{"compound": "amorphous InGaZnO4 (cooled at 270 K/ps)", "system": "O atom (bonded to 2 Ga and 2 Zn; 3.38 Å from the defect) at an O vacancy (charge +2; the missing O was bonded to 1 In, 1 Ga and 1 Zn; nearest metals Zn at 1.7 Å, In at 2.1 Å, Ga at 2.9 Å, Zn at 3.2 Å and Zn at 3.5 Å)", "method": "r2SCAN", "remark": "such values missed their lab check; a learned potential made the glass; includes a lasting rearrangement of the glass", "¹⁷O QCC (C_Q) [MHz]": -3.63, "EFG asymmetry parameter η": 0.63}